DFT results

## BaLa2O4 [#227]
r2SCAN results
conduction-band effective mass: 0.52 m_e